[r2SCAN+SOC] NbWMo2 (space group P4/mmm, #123): density of states within about 0.4 eV of the Fermi level = 0.469 states/eV per atom
[r2SCAN+SOC] Hf2TaPt9 (space group P4/mmm, #123): density of states within about 0.4 eV of the Fermi level = 0.555 states/eV per atom
[MGGAC] HfW2RuO8 (space group Cmm2, #35): density of states within about 0.4 eV of the Fermi level = 0.324 states/eV per atom
[PBEsol] Sc4CuC2Sb (space group P-6m2, #187), Sb-site Pb, site fraction 1/4 (remark: doubtful: this method may have relaxed the cell to another structure than the given one): density of states within about 0.4 eV of the Fermi level = 0.475 states/eV per atom
[WC] Pd6AuIn8 (space group R-3, #148): density of states within about 0.4 eV of the Fermi level = 0.366 states/eV per atom
[r2SCAN] La2Pd4As3P (space group P-4m2), neutral As-on-Pd antisite (site 2 of 3), 40-atom cell: density of states within about 0.4 eV of the Fermi level = 0.345 states/eV per atom
[optB88-vdW] Hf6GaSb2 (space group P-62m, #189), Sb-site Pb, site fraction 1/6: density of states within about 0.4 eV of the Fermi level = 0.413 states/eV per atom
[optB86b-vdW] MoPt9In2 (space group P4/mmm), Zn substituting for Pt (site 3 of 4), 1 in 18: density of states within about 0.4 eV of the Fermi level = 0.597 states/eV per atom
[LDA] InSb2Te4 (space group C2/m, #12): density of states within about 0.4 eV of the Fermi level = 0.386 states/eV per atom
[r2SCAN+SOC] NbTi5C6 (space group P2/m, #10), neutral C monovacancy (site 1 of 4), 24-atom supercell: density of states within about 0.4 eV of the Fermi level = 0.263 states/eV per atom
[HSE06] diniobium carbide (Nb2C) (space group Pbcn, #60), Nb-site Cr, site fraction 1/16: density of states within about 0.4 eV of the Fermi level = 0.312 states/eV per atom
[r2SCAN+SOC] diplatinum silicide (Pt2Si) (space group I4/mmm, #139), Pt-site Re, site fraction 1/16: density of states within about 0.4 eV of the Fermi level = 0.255 states/eV per atom
[r2SCAN+SOC] Sc2CS (space group P63/mmc, #194), S-site As, site fraction 1/8: density of states within about 0.4 eV of the Fermi level = 0.138 states/eV per atom
[HSE06] HfZr5C5 (space group P-1, #2): density of states within about 0.4 eV of the Fermi level = 0.246 states/eV per atom
[HSE06] ordered Hf2In0.5Ga0.5 (space group P4/mcc, #124), neutral In monovacancy, 24-atom supercell: density of states within about 0.4 eV of the Fermi level = 0.676 states/eV per atom
[HSE06] MgPt2Pd8 (space group P-1, #2), neutral Pd monovacancy (site 4 of 4), 33-atom supercell: density of states within about 0.4 eV of the Fermi level = 0.899 states/eV per atom